Computed values

Compound  Symmetry  System  Functional  Remark  Result
amorphous indium gallium zinc oxide with an atomic ratio of In:Ga:Zn = 1:3:2  -  In atom (neighbours O at 2.08, 2.13 and 2.13 Å; nearest metal Ga at 3.01 Å; 1.65 Å from the defect) with the most spin in its sphere at an O vacancy (charge +1; the missing O was bonded to 2 In, 1 Ga and 1 Zn; nearest metals In at 1.7 Å, Ga at 1.8 Å, Zn at 2.6 Å, In at 2.6 Å and Ga at 3.7 Å)  LAK on r²SCAN geometries  a learned potential made the glass; this form is never the stable one in HSE06  local s spin magnetization inside the PAW sphere 0.102 electrons; p-orbital spin population in the atom's PAW sphere 0.095 electrons; d spin density integrated over the atom's PAW sphere 0.005 electrons
fluorinated α-Al₂O₃(0001), θ(F) = 15.3 nm⁻²  -  ligand transfer F* + SiCl4 → Cl* + SiFCl3, which hands Cl to a top Al atom (originally bonded to 3 O and 3 F), simulation cell with a 1.37 nm² cross-section parallel to the surface  ωB97M-V//r²SCAN+rVV10  r2SCAN+rVV10 missed its lab check on barriers; a higher saddle may lie on the way; a surface atom is also pulled from its site  Ea from the adsorbed state 3.15 eV; energy of the transition state relative to the isolated reactants 2.80 eV; reverse barrier height referenced to the adsorbed products 1.08 eV; overall barrier including desorption (largest rise from any state to a later one) 3.15 eV
clean copper (111) surface  -  reaction HfCpCl3 → Hf(C5H5)Cl2* + Cl* (HfCpCl3 = trichloro(cyclopentadienyl)hafnium) at a full inhibitor layer of acetylacetone (enol) (bound by Hacac → C5H7O2* + ½ H2; 2.7 per nm²), 1.48 nm² supercell, gas pressure 10 Pa  transition-state theory on r²SCAN+rVV10  not checked against measurements; a higher saddle may lie on the way; the inhibitors move aside, over an unknown barrier; with estimated vibrations  log10 A (s⁻¹), reaction from the adsorbed state, 250 °C 13.1; log10(k/s⁻¹) from the adsorbed state at 250 °C 3.4
the reaction NO* → N* + O* on Al/Sc-terminated Al3Sc(111)  -  -  RPBE//rev-vdW-DF2  not checked against measurements  reaction energy at infinite separation of the adsorbed species -3.31 eV
Th3P4-type La₃Te₄  -  relaxed using the r2SCAN functional  LAK + Boltzmann transport with a constant mean free path  not checked against measurements; without dispersion, so weakly bound layers or chains may lie too far apart  transverse Lorentz-force magnetoresistance Δρ/ρ (mean over three axes, B × MFP = 100 T nm) 0.60 %; transverse Lorentz-force magnetoresistance Δρ/ρ (mean over three axes, B × MFP = 1000 T nm) 13 %; orbital magnetoresistance with field parallel to current (average of three axes, B times mean free path = 100 T nm) 0.32 %; orbital magnetoresistance with field parallel to current (average of three axes, B times mean free path = 1000 T nm) 5.3 %
wurtzite-type AlN with magnesium substituted on 4.17% and titanium on 4.17% of the cation sites  -  fully relaxed, single Al₄₄Mg₂Ti₂N₄₈ SQS  r²SCAN+rVV10  -  c-axis longitudinal speed of sound under open-circuit conditions 10.74 km/s
pre-reaction complex of the gas-phase insertion Nb(CH₃)₃Cl₂ + SiH₂ → Nb(SiH₂Cl)(CH₃)₃Cl  -  total electron spin 0  ωB97X-D3(BJ)  -  relative entropy at 298 K and 1 bar (vs. separated reactants) -161.3 J/(mol K); internuclear distance R(Nb–H) of the additional bond between the two reactant fragments 1.96 Å; Nb-H MBO (additional reactant–reactant bond) 0.38; Hirshfeld fragment charge (first reactant) 0.10 e
rutile TiO₂ codoped with 2 Al_Ti and 2 Sb_Ti per 8 f.u.  -  lowest arrangement found, stress-free, space group Cmmm, the ideal rutile cell's axes a ≤ b  LDA  the same calculation in PBEsol on the r2SCAN+rVV10 structure missed its lab check  electronic dielectric constant along a 5.12; bb component of the electronic dielectric tensor 5.12; ε∞ along c 6.31
monoclinic hafnia  P2₁/c  hafnium-site rhenium, total magnetic moment 2 μB for q = -1 and 3 μB for q = -2  r2SCAN  a lower electronic state was found; one charge is never the lowest (negative U); the spin is unsure; the host also self-traps holes; such energies were too low in their lab check  classical (Franck-Condon) emission energy for radiative hole capture at charge -2 2.19 eV
a-InGaZnO₄ (cooling rate 3 K/ps)  -  O atom (bonded to 2 Ga and 1 Zn; 3.79 Å from the defect) at an O vacancy holding one H (charge -1; as H on metal; the missing O was bonded to 3 In; nearest metals In at 1.9 Å, In at 1.9 Å, In at 2.0 Å, Zn at 2.9 Å and Ga at 3.5 Å)  r2SCAN  such values missed their lab check; a learned potential made the glass; metals trap two of the electrons, and in HSE06 such forms are almost never as stable as charge +1; includes a lasting rearrangement of the glass  oxygen-17 quadrupolar coupling C_Q 3.13 MHz; quadrupolar asymmetry 0.73
Ga₂O₃ in the amorphous phase  -  O atom (bonded to 3 Ga; 3.49 Å from the defect) at an O vacancy (charge +2; the missing O was bonded to 3 Ga; nearest metals Ga at 2.2 Å, Ga at 2.4 Å, Ga at 2.7 Å, Ga at 3.4 Å and Ga at 3.5 Å)  HSE06 on r²SCAN geometries  such values missed their lab check; a learned potential made the glass  oxygen-17 quadrupolar coupling C_Q 5.66 MHz
the aqueous cleavage of the Zn-O bond of Zn(OH)(H2O)2-OZn(OH)(H2O)2 (a cluster model of an oxide of In, Ga, Zn or Sn, such as IGZO or ITO) by HCl  -  3 further explicit waters, etchant at 1 mol/L, its parts already together, a path on which the metal first binds the new group  ωB97M-V/C-PCM//B3LYP-D4  this method missed its lab check; the change with temperature is unreliable; the metal has fewer neighbors than in many solids, so may react far more easily than its film; the metal may hold too few waters; ωB97M-V's barriers on metals are below measured ones; forms with a further bridge, which can be much lower, were left out  common logarithm of the transition-state theory (TST) rate per bond per second with 1 molar pre-associated etchant at 80 °C 6.5
amorphous indium gallium zinc oxide with an atomic ratio of In:Ga:Zn = 4:2:3  -  O atom (bonded to 2 In and 1 Ga; 3.80 Å from the defect) at an O vacancy (charge 0; the missing O was bonded to 3 In and 1 Zn; nearest metals In at 1.7 Å, In at 2.1 Å, Zn at 2.4 Å, In at 2.7 Å and Zn at 3.1 Å)  HSE06 on r²SCAN geometries  such values missed their lab check; a learned potential made the glass; it may ionize in a larger cell  oxygen-17 quadrupolar coupling C_Q 5.37 MHz
shorted MIM capacitor with a wurtzite Al₀.₆₇Sc₀.₃₃N(0001) dielectric and Mo(110) electrodes  -  8 cation planes thick, ordered alloy with zigzag chains of the rarer cation, bcc Mo strained to fit the film, abrupt single-domain model, with 2/3 N added for each outermost cation at its top interface, polarized toward the top interface  r²SCAN+rVV10  not checked against measurements  electric field across the film thickness (negative when opposing the polarisation) 3.3 MV/cm
rutile TiO₂ codoped with 2 Sc_Ti and 2 Ta_Ti per 8 f.u.  -  lowest arrangement found, stress-free, space group Ima2, the ideal rutile cell's axes a ≤ b  PBEsol  not checked against measurements; functionals disagree on whether it's polar; undoped rutile TiO2 comes out much too soft; includes local shifts around the defects  mean Ti polar displacement ⟨ua⟩ 0.000 Å; average Ti polar off-centering along b 0.000 Å; average polar displacement of Ti along c 0.049 Å
wurtzite CoO(0001) with 5.7 bridging OH per nm² (a model of cobalt's native oxide)  -  tetrakis(dimethylamido)molybdenum adsorbed, 1.40 nm² cell  transition-state theory on HSE06-D3(BJ)//r²SCAN+rVV10  not checked against measurements; an electron probably moves on adsorption; includes a rearrangement of the surface  molecular desorption activation energy from the local Arrhenius slope at 250 °C 1.13 eV; base-10 logarithm of the rate constant for desorption of the intact molecule in s⁻¹ at 150 °C 7.4; base-10 logarithm of the rate constant for desorption of the intact molecule in s⁻¹ at 250 °C 10.0; base-10 logarithm of the rate constant for desorption of the intact molecule in s⁻¹ at 350 °C 11.8; base-10 logarithm of the rate constant for desorption of the intact molecule in s⁻¹ at 450 °C 13.0